First-principles data

With DFT-r2SCAN, we obtain for the Ta_Al defect in Al3Sc (#221) (remark: not checked against measurements) an E_sol(Ta), μ_Ta = E_bulk(Ta), μ_Al = E_bulk(Al) of 1.23 eV.

With RPBE on rescaled r2SCAN geometries, we obtain for boron trapped by the aluminum vacancy in RhAl (#221) (B coordinated by 4 Rh and 1 Al, vacancy formation energy included, B from B2H6 releasing H2, removed Al referenced to elemental Al) (remark: not checked against measurements) a solution energy E_sol excluding zero-point energy of 3.10 eV and a zero-point-corrected dissolution energy (zero-point term from r²SCAN) of 2.74 eV.

Calculations on O trapped at a vacancy in Ru (P63/mmc) (O next to 3 Ru, including the vacancy's formation, O taken from O2 gas) with r2SCAN+rVV10 on rescaled r2SCAN geometries (remark: not checked against measurements) yield a solution energy E_sol excluding zero-point energy of 1.42 eV and a zero-point-corrected dissolution energy (zero-point term from r²SCAN) of 1.46 eV.

Calculations on one triplet O2 molecule in Si36N22C28H54 model of a-SiCN:H at 39 at% H (energetically preferred site in one glass model, centered 2.69 Å from the nearest atom of the unperturbed network, closest approach O–H at 2.53 Å) with PBE0-D3(BJ) on r2SCAN+rVV10 geometries (remark: not checked against measurements; the glass is a bond-switching model; the search can miss sites where the gas takes an electron or reacts) yield an E_sol (vs. free gas, < 0 if bound) of -0.20 eV.

With HSE06 on r2SCAN geometries, we obtain for an extra Ge atom in amorphous SiO2 (charge 0, mean over cells' lowest sites) (remark: not checked against measurements; a learned potential made the glass) a solution energy referenced to the isolated Ge atom of -1.01 eV.

Calculations on the Si_N defect in HfN (#225) (rich limits from the elemental reference phases or the onset of spontaneous vacancy formation, neglecting secondary compound phases) with RPBE on r2SCAN geometries (remark: not checked against measurements) yield a Si impurity formation energy in the Hf-rich limit, referenced to bulk Si of 2.44 eV and a Si impurity formation energy in the N-rich limit, referenced to bulk Si of 3.21 eV.

With optB86b-vdW on r2SCAN geometries, we obtain for the Ag_Ta defect in TaC (#225) (remark: not checked against measurements) an E_sol(Ag), μ_Ag = E_bulk(Ag), μ_Ta = E_bulk(Ta) of 5.69 eV.

Calculations on an added Zn atom in a-LaAlO3 (q = +2, midgap Fermi level, mean over the most stable site in each supercell) with r2SCAN+rVV10 on r2SCAN geometries (remark: not checked against measurements; a learned potential made the glass) yield a formation energy with μ_Zn = E(bulk Zn) of -0.39 eV and a solution energy referenced to the isolated Zn atom of -2.07 eV.

Calculations on one CO2 molecule in p-OSG (SiCOH) with 2 CH3 per 3 Si (cell composition Si27C18O45H54) (energetically preferred site in one glass model, centered 2.83 Å from the nearest atom of the unperturbed network, closest approach O–H at 2.72 Å) with r2SCAN on r2SCAN+rVV10 geometries (remark: not checked against measurements; the glass is a bond-switching model) yield an E_sol (vs. free gas, < 0 if bound) of -0.17 eV.

With DFT-r2SCAN, we obtain for the Al_i defect in CoSi2 (#225) (remark: not checked against measurements) a heat of solution of Al from bulk aluminum of 0.95 eV.

Calculations on the S_i defect in RuSi (#221) (energetically preferred site, S with 2 Si and 4 Ru neighbors, H2S as the S source, H2 released) with RPBE on rescaled r2SCAN geometries (remark: not checked against measurements; the small cell strains the interstitial, raising its energy) yield a solution energy E_sol excluding zero-point energy of 6.57 eV and a zero-point-corrected dissolution energy (zero-point term from r²SCAN) of 6.51 eV.

With DFT-r2SCAN, we obtain for the Si_i defect in TiN (#225) (remark: not checked against measurements) a heat of solution of Si from bulk silicon of 8.39 eV.

Calculations on the Na_Si defect in TaSi2 (#180) with DFT-r2SCAN (remark: not checked against measurements) yield an E_sol(Na), μ_Na = E_bulk(Na), μ_Si = E_bulk(Si) of 3.08 eV.

With PBEsol on r2SCAN geometries, we obtain for an added Mo atom in a-Zn2SiO4 (total cell charge 0, mean over cells of the lowest-energy site) (remark: not checked against measurements; a learned potential made the glass; charge or spin leaves the guest in some cells; an electronic state is unsure) a formation energy with μ_Mo = E(bulk Mo) of 2.37 eV and a solution energy referenced to the isolated Mo atom of -4.74 eV.

Calculations on one Kr atom in BPSG with an atomic ratio B:P:Si = 3:2:14 (modeled as Si28B6P4O75) (energetically preferred site in one glass model, centered 2.9 Å from the nearest atom of the unperturbed network, closest approach Kr–O at 3.12 Å) with r2SCAN on r2SCAN+rVV10 geometries (remark: not checked against measurements; the glass is a bond-switching model) yield an E_sol (vs. free gas, < 0 if bound) of 0.12 eV.

With r2SCAN on r2SCAN+rVV10 geometries, we obtain for one HCl molecule in 7 at.% F-doped silica glass (SiOF) modeled as Si36F8O68 (energetically preferred site in one glass model, centered 3.09 Å from the nearest atom of the unperturbed network, closest approach H–O at 2.14 Å) (remark: not checked against measurements; the glass is a bond-switching model) an E_sol (vs. free gas, < 0 if bound) of -0.17 eV.

With DFT-r2SCAN, we obtain for vacancy-trapped nitrogen in W (#229) (vacancy creation plus N insertion beside 5 W, NH3 dissociating to supply N and give off H2) (remark: not checked against measurements) a solution energy E_sol excluding zero-point energy of 3.44 eV and a dissolution energy including zero-point vibrational energy of 3.02 eV.

Calculations on one triplet O2 molecule in hydrogenated amorphous silicon carbide (SiC:H) with 42% H (modelled as Si40C44H60) (at one cell's lowest site, centred 2.07 Å from the nearest atom of the undisturbed glass, closest contact O to H 1.97 Å) with r2SCAN on r2SCAN+rVV10 geometries (remark: not checked against measurements; the glass is a bond-switching model; the search can miss sites where the gas takes an electron or reacts) yield an E_sol (vs. free gas, < 0 if bound) of 0.37 eV.

With PBEsol on r2SCAN geometries, we obtain for an added Na atom in a-Na2Si2O5 (q = +1, midgap Fermi level, mean over the most stable site in each supercell) (remark: not checked against measurements; a learned potential made the glass) a formation energy with μ_Na = E(bulk Na) of -1.28 eV and a solution energy referenced to the isolated Na atom of -2.43 eV.

Calculations on an added Ga atom in a-Si2N2O (q = +2, midgap Fermi level, mean over the most stable site in each supercell) with HSE06 on r2SCAN geometries (remark: not checked against measurements; a learned potential made the glass; the guest binds to a flaw of the glass in some cells; the glass settled further in some cells) yield a solution energy referenced to the isolated Ga atom of 0.66 eV.

With r2SCAN on r2SCAN+rVV10 geometries, we obtain for one HCl molecule in densified vitreous SiO2 (energetically preferred site in one glass model, centered 3.01 Å from the nearest atom of the unperturbed network, closest approach H–O at 2.04 Å) (remark: not checked against measurements; the glass is a bond-switching model; for the intact gas, which may also react with the glass) an E_sol (vs. free gas, < 0 if bound) of 0.02 eV.

With PBE0-D3(BJ) on r2SCAN+rVV10 geometries, we obtain for one triplet O2 molecule in amorphous hydrogenated silicon with 10 at.% hydrogen content (simulated as H12Si108) (energetically preferred site in one glass model, centered 2.67 Å from the nearest atom of the unperturbed network, closest approach O–H at 2.56 Å) (remark: not checked against measurements; a learned potential made the glass; the search can miss sites where the gas takes an electron or reacts; for the intact gas, which may also react with the glass) an E_sol (vs. free gas, < 0 if bound) of -0.20 eV.

Calculations on interstitial Ru in TiC (Fm-3m) with RPBE on r2SCAN geometries (remark: not checked against measurements) yield a heat of solution of Ru from bulk ruthenium of 7.29 eV.

Calculations on an added Rh atom in a-SiO2 (total cell charge 0, mean over cells of the lowest-energy site) with DD-PBE0 on r2SCAN geometries (remark: not checked against measurements; a learned potential made the glass) yield a solution energy referenced to the isolated Rh atom of -0.55 eV.

Calculations on an added Mo atom in a-Si4O5N2 (q = +3, midgap Fermi level, mean over the most stable site in each supercell) with DD-PBE0 on r2SCAN geometries (remark: not checked against measurements; a learned potential made the glass) yield a solution energy referenced to the isolated Mo atom of 1.12 eV.

With RPBE on r2SCAN geometries, we obtain for the Ni_N defect in ZrN (#225) (rich limits from the elemental reference phases or the onset of spontaneous vacancy formation, neglecting secondary compound phases) (remark: not checked against measurements) a Ni impurity formation energy in the Zr-rich limit, referenced to bulk Ni of 1.49 eV and a Ni impurity formation energy in the N-rich limit, referenced to bulk Ni of 3.46 eV.

Calculations on S trapped at a vacancy of Al in TiAl (P4/mmm) (S next to 8 Ti and 4 Al, including the vacancy's formation, S taken from S2 gas, removed Al referred to the pure element) with DFT-r2SCAN (remark: not checked against measurements; run without spin, though r2SCAN would give the crystal moments) yield a solution energy E_sol excluding zero-point energy of -0.34 eV and a dissolution energy including zero-point vibrational energy of -0.34 eV.

With HSE06 on r2SCAN geometries, we obtain for one extra Bi atom in 7% F fluorosilicate glass (SiOF) (q = -1, midgap Fermi level, mean over the most stable site in each supercell) (remark: not checked against measurements; the glass is a bond-switching model) a solution energy referenced to the isolated Bi atom of 3.28 eV.

Calculations on the Ti_W defect in W2C (#162) with DFT-r2SCAN (remark: not checked against measurements) yield an E_sol(Ti), μ_Ti = E_bulk(Ti), μ_W = E_bulk(W) of -2.04 eV.

Calculations on the Cu_Ti defect in Ti2CN (#141) (alloy with an ordered atomic arrangement) with optB86b-vdW on r2SCAN geometries (remark: not checked against measurements) yield an E_sol(Cu), μ_Cu = E_bulk(Cu), μ_Ti = E_bulk(Ti) of 5.42 eV.

With PBEsol on r2SCAN geometries, we obtain for Ag on Ta's site in TaN (P-6m2) (rich limits set by the pure elements or spontaneous vacancies, ignoring other compounds) (remark: not checked against measurements) an Ag impurity formation energy in the Ta-rich limit, referenced to bulk Ag of 5.06 eV and an Ag impurity formation energy in the N-rich limit, referenced to bulk Ag of 2.39 eV.

With DFT-r2SCAN, we obtain for the Sn_Al defect in NiAl (#221) (rich limits from the elemental reference phases or the onset of spontaneous vacancy formation, neglecting secondary compound phases) (remark: not checked against measurements) a Sn impurity formation energy in the Ni-rich limit, referenced to bulk Sn of 0.29 eV and a Sn impurity formation energy in the Al-rich limit, referenced to bulk Sn of 1.35 eV.